Simulation summary

- monoclinic Hf3Ti2Se10 (C2/m), 2D slab, 2 layers: HSE06+D3 mean distance to the nearest neighbour 2.592 Å, height between the outermost atoms 9.519 Å, mean spacing of the layers 6.309 Å
- tetragonal YFe4Ge2 (100) surface (P42/mnm), 7.1 Å film: PBEsol mean distance to the nearest neighbour 2.365 Å, distance between the film's outermost nuclei 6.874 Å, shortest distance between two atoms 2.234 Å